Computed values

Formula & System & Functional & Remark & Result \\
\hline
amorphous Si3N4 with 4.3 NH2 and 4.3 NH per nm² & reaction Ru(cymene)(chd) → Ru(cymene)* + chd (Ru(cymene)(chd) = (1,3-cyclohexadiene)(p-cymene)ruthenium), 1.16 nm² cell, gas at 10 Pa & transition-state theory on HSE06-D3(BJ)//r2SCAN+rVV10 & r2SCAN+rVV10 missed its lab check on sticking probabilities; a lower path may exist; its edge-sharing tetrahedra may be unusually reactive; one patch of a glass that a learned potential made; the slab has a lower form & log10 of the net rate per site in s⁻¹ at 150 °C, ignoring competing reactions -25.5; log10 of the net rate per site in s⁻¹ at 250 °C, ignoring competing reactions -21.0 \\
amorphous HfO$_2$ with 6.7 OH per 100 Å² of surface & reaction O-H* + HfCl4 → O-HfCl3* + HCl at a full inhibitor layer of benzotriazole (bound by benzotriazole + OH* → C6H4N3* + H2O; 4.2 per nm²), less one molecule per cell,, simulation cell cross-section 1.19 nm² & rev-vdW-DF2//r2SCAN+rVV10 & not checked against measurements; one patch of a glass that a learned potential made & ΔE$_r$ for non-interacting reactants going to non-interacting products -0.31 eV \\
uncovered WC(0001) terminated by W & reaction Hf(NEtMe)4 → Hf(NEtMe)3* + NEtMe* (Hf(NEtMe)4 = tetrakis(ethylmethylamido)hafnium), surface cell area 0.88 nm², p = 10 Pa & transition-state theory on r2SCAN+rVV10 & this method missed its lab check on sticking probabilities; a lower, reacted state exists; crowded by its periodic images; the product can fall back, so it assumes a further step that takes 1 s; with estimated vibrations & log10 of the net rate per site in s⁻¹ at 150 °C, ignoring competing reactions -8.0; log10 of the net rate per site in s⁻¹ at 250 °C, ignoring competing reactions -6.7; log10 of the net rate per site in s⁻¹ at 350 °C, ignoring competing reactions -5.8; log10 of the net rate per site in s⁻¹ at 450 °C, ignoring competing reactions -5.1 \\
bare Mo(110) & (tert-butylimido)tris(dimethylamido)tantalum adsorbed on a full inhibitor layer of aniline (bound by aniline → C6H6N* + ½ H2; 2.6 per nm²), less one molecule per cell,, 1.54 nm² cell, gas at 10 Pa & transition-state theory on r2SCAN+rVV10 & not checked against measurements; its electronic state is in doubt; with estimated vibrations & log10(θ) at adsorption-desorption equilibrium for the intact molecule, 250 °C, reactions ignored -5.6 \\
α-cristobalite SiO2(101) with 4.9 single silanols per nm² & reaction O-H* + Ru(PhEt)(Et-chd) → O-Ru(Et-chd)(PhEt·H)* (Ru(PhEt)(Et-chd) = (1-ethyl-1,4-cyclohexadiene)(ethylbenzene)ruthenium), 1.63 nm² cell, gas at 10 Pa & transition-state theory on ωB97M-V//r2SCAN+rVV10 & r2SCAN+rVV10 missed its lab check on sticking probabilities; a lower path may exist; with estimated vibrations & decadic logarithm of the rate coefficient in s⁻¹ for reaction out of the adsorbed state at 250 °C -8.4 \\
bare W(110) & reaction [C6H5N]H* + Hf(NMe2)4 → [C6H5N]Hf(NMe2)3* + HNMe2 (Hf(NMe2)4 = tetrakis(dimethylamido)hafnium) at a full inhibitor layer of aniline (bound by aniline → C6H6N* + ½ H2; 2.7 per nm²), less one molecule per cell,, 1.48 nm² cell, gas at 10 Pa & transition-state theory on rev-vdW-DF2//r2SCAN+rVV10 & not checked against measurements; its electronic state is in doubt; with estimated vibrations & Arrhenius activation energy at 250 °C, relative to the adsorbed state 0.36 eV; decadic logarithm of the rate coefficient in s⁻¹ for reaction out of the adsorbed state at 250 °C 5.0; decadic logarithm of the reverse reaction rate constant, k in s⁻¹, at 250 °C 8.1; base-10 logarithm of the reactive sticking coefficient, 250 °C -6.7 \\
clean Ru(0001) surface & reaction [C6H17N2Si]* + HfCp2Me2 → Me* + [C6H17N2Si]Hf(C5H5)2Me* (HfCp2Me2 = bis(cyclopentadienyl)dimethylhafnium) at a full inhibitor layer of bis(dimethylamino)dimethylsilane (bound by SiMe2(NMe2)2 → SiC6H17N2* + ½ H2; 1.9 per nm²), less one molecule per cell,, simulation cell cross-section 1.57 nm² & optB88-vdW//r2SCAN+rVV10 & not checked against measurements; from a constrained structure, not a true saddle & apparent barrier (transition state vs. separated reactants) 0.52 eV; energy barrier with respect to the adsorbed state 1.74 eV \\
Al$_2$O$_3$ (amorphous, 7.2 surface F per nm²) & reaction HfCl4 → HfCl3* + Cl* at a full inhibitor layer of aniline (bound by aniline → aniline*; 0.9 per nm²), simulation cell cross-section 1.11 nm² & r2SCAN+rVV10 & one patch of a glass that a learned potential made; the slab has a lower form & q$_B$(reacting Al, TS) from Bader charge analysis 2.59 e; q$_B$(reacting F, TS) from Bader charge analysis -0.86 e; q$_B$(reacting Hf, TS) from Bader charge analysis 2.55 e; q$_B$(reacting Cl, TS) from Bader charge analysis -0.70 e \\
bare TiN(100) surface & reaction Ru(acac)2(CO)2 → C12H13O6Ru* + H* (by C-H scission, with the H going to the surface's N; Ru(acac)2(CO)2 = bis(acetylacetonato)dicarbonylruthenium) at a full inhibitor layer of bis(dimethylamino)dimethylsilane (bound by SiMe2(NMe2)2 → SiC4H12N* + C2H6N*; 1.1 per nm²), less one molecule per cell,, surface cell area 1.78 nm², p = 10 Pa & transition-state theory on r2SCAN+rVV10 & not checked against measurements; the product can fall back, so it assumes a further step that takes 1 s; with estimated vibrations & log10 of the net rate per site in s⁻¹ at 150 °C, ignoring competing reactions -12.6; log10 of the net rate per site in s⁻¹ at 250 °C, ignoring competing reactions -10.3; log10 of the net rate per site in s⁻¹ at 350 °C, ignoring competing reactions -8.7 \\
clean Cu(111) surface & (cyclopentadienyl)tris(dimethylamido)hafnium adsorbed on a full inhibitor layer of octylphosphonic acid (bound by OctPO3H2 → PC8H18O3* + ½ H2; 5.4 per nm²), less one molecule per cell,, surface cell area 1.48 nm², p = 10 Pa & transition-state theory on rev-vdW-DF2//r2SCAN+rVV10 & not checked against measurements; the reference layer relaxed to a lower form; with estimated vibrations & log10(θ) at adsorption-desorption equilibrium for the intact molecule, 250 °C, reactions ignored -11.0 \\
bare Pt(111) & reaction Ru(tmm)(CO)3 → Ru(tmm)(CO)2* + CO* (Ru(tmm)(CO)3 = tricarbonyl(trimethylenemethane)ruthenium) at a full inhibitor layer of 3-hexyne (bound by hexyne → C6H9* + ½ H2; 3.0 per nm²), less one molecule per cell,, 1.67 nm² cell & optB88-vdW//r2SCAN+rVV10 & not checked against measurements & reaction energy from the separated reactants to the adsorbed products -0.97 eV \\
(2×1)-reconstructed Si(100) with each dimer capped by one NH$_2$ and one H (NH$_2$ groups all on the same side of the row) & reaction N-H* + MoO2Cl2 → N-MoO2Cl* + HCl, surface cell area 1.18 nm², p = 10 Pa & transition-state theory on optB88-vdW//r2SCAN+rVV10 & r2SCAN+rVV10 missed its lab check on sticking probabilities; the adsorbed by-product has given its proton to another atom & decadic logarithm of the reverse reaction rate constant, k in s⁻¹, at 250 °C 10.4 \\
disordered RuO2 layer on Ru(0001), with 3.8 OH per nm² (a model of ruthenium's native oxide), carrying the product of O-H* + MoOF4 → O-MoOF3* + HF & H2 adsorbed, simulation cell cross-section 1.57 nm² & transition-state theory on r2SCAN+rVV10 & not checked against measurements; one patch of a glass that a learned potential made & molecular desorption activation energy from the local Arrhenius slope at 250 °C 0.02 eV; log10 of the frequency factor for molecular desorption in s⁻¹ at 250 °C 12.7; log10[k$_{des}$,mol (s⁻¹)] at 150 °C 12.4; log10[k$_{des}$,mol (s⁻¹)] at 250 °C 12.4; log10[k$_{des}$,mol (s⁻¹)] at 350 °C 12.5; log10[k$_{des}$,mol (s⁻¹)] at 450 °C 12.5 \\
hydrogen-passivated Si$_{0.5}$Ge$_{0.5}$(100)-(2×1) surface with a single H on every dimer atom & RuO4 adsorbed, simulation cell cross-section 1.22 nm² & transition-state theory on r2SCAN+rVV10 & not checked against measurements; a lower, reacted state exists; one random arrangement of the alloy & molecular desorption activation energy from the local Arrhenius slope at 250 °C 0.33 eV; log10 of the frequency factor for molecular desorption in s⁻¹ at 250 °C 15.1; log10[k$_{des}$,mol (s⁻¹)] at 150 °C 11.2; log10[k$_{des}$,mol (s⁻¹)] at 250 °C 12.0; log10[k$_{des}$,mol (s⁻¹)] at 350 °C 12.4; log10[k$_{des}$,mol (s⁻¹)] at 450 °C 12.8 \\
bare cubic TaN(100), distorted & reaction aniline → NHPh* + H* (by N-H scission, on the surface's metal atoms), 1.54 nm² cell & optB88-vdW//r2SCAN+rVV10 & r2SCAN+rVV10 missed its lab check on barriers; a structure isn't fully relaxed; its electronic state is in doubt; the ideal slab's distortion is peculiar to this cell & energy barrier with respect to the adsorbed state 1.41 eV; apparent barrier (transition state vs. separated reactants) -0.74 eV \\
amorphous MoO$_3$ with 4.1 OH/nm² (model of the native oxide on Mo) & reaction Mo(MeCp)(CO)2(NO) → Mo(MeCp)(CO)(NO)* + CO (Mo(MeCp)(CO)2(NO) = dicarbonyl(methylcyclopentadienyl)(nitrosyl)molybdenum), surface cell area 1.46 nm², p = 10 Pa & transition-state theory on optB88-vdW//r2SCAN+rVV10 & r2SCAN+rVV10 missed its lab check on sticking probabilities; an upper limit; from a constrained structure, not a true saddle; one patch of a glass that a learned potential made; other bonds change too; with estimated vibrations & log10 of the net rate per site in s⁻¹ at 150 °C, ignoring competing reactions 2.1; log10 of the net rate per site in s⁻¹ at 250 °C, ignoring competing reactions 2.2; log10 of the net rate per site in s⁻¹ at 350 °C, ignoring competing reactions 2.0; log10 of the net rate per site in s⁻¹ at 450 °C, ignoring competing reactions 1.8 \\
(0001) facet of wurtzite-type ZnO bearing 5.6 bridging hydroxyl (OH) groups per square nanometer & bis(ethylcyclopentadienyl)ruthenium adsorbed on a full inhibitor layer of (dimethylamino)trimethylsilane (bound by SiMe3(NMe2) + H* → SiC3H9* + C2H7N; 2.8 per nm²), less one molecule per cell,, surface cell area 1.44 nm², p = 10 Pa & transition-state theory on r2SCAN+rVV10 & not checked against measurements; the polar slab has an unscreened field; with estimated vibrations & log10(θ) at adsorption-desorption equilibrium for the intact molecule, 250 °C, reactions ignored -5.2 \\
amorphous TiO$_2$ (4.1 OH per nm²) after chemisorption of MoO$_2$(acac)2 as O-MoO$_2$(acac)* at O-H* sites with release of acetylacetone (Hacac) & reaction MoO2(acac)* + H2 → MoHO(OH)(acac)*, surface cell area 1.46 nm², p = 10 Pa & transition-state theory on ωB97M-V//r2SCAN+rVV10 & not checked against measurements; one patch of a glass that a learned potential made; the precursor's own reaction is doubtful; the product can fall back, so it assumes a further step that takes 1 s; with estimated vibrations & log10 of the net rate per site in s⁻¹ at 150 °C, ignoring competing reactions -20.8; log10 of the net rate per site in s⁻¹ at 250 °C, ignoring competing reactions -17.8; log10 of the net rate per site in s⁻¹ at 350 °C, ignoring competing reactions -16.7; log10 of the net rate per site in s⁻¹ at 450 °C, ignoring competing reactions -15.9 \\
clean TiSi$_2$(001) with the C54 structure & MoO2Cl2 adsorbed on a full inhibitor layer of butylphosphonic acid (bound by BuPO3H2 → PC4H10O3* + H*; 3.8 per nm²), less one molecule per cell,, simulation cell cross-section 1.57 nm² & optB88-vdW//r2SCAN+rVV10 & not checked against measurements; includes a rearrangement of the surface; the slab has a lower form & E$_{ads}$ of the molecule (negative = bound) -1.57 eV \\
Cu2O(100) with 5.6 bridging OH per nm² (a model of copper's native oxide), carrying the product of MoCp2H2 → MoH(C5H5)2* + H* & reaction MoH(C5H5)2* + H2 → MoH2(C5H5)* + CpH, surface cell area 1.43 nm², p = 10 Pa & transition-state theory on HSE06-D3(BJ)//r2SCAN+rVV10 & not checked against measurements & Arrhenius activation energy at 250 °C, relative to the adsorbed state 2.05 eV; decadic logarithm of the rate coefficient in s⁻¹ for reaction out of the adsorbed state at 250 °C -9.6; decadic logarithm of the reverse reaction rate constant, k in s⁻¹, at 250 °C 0.8; Arrhenius desorption energy E$_{des}$ of the gaseous product, T = 250 °C 0.82 eV; log10 k$_{des}$ (k$_{des}$ in s⁻¹) for the gaseous product at 250 °C 10.3; base-10 logarithm of the reactive sticking coefficient, 250 °C -21.7 \\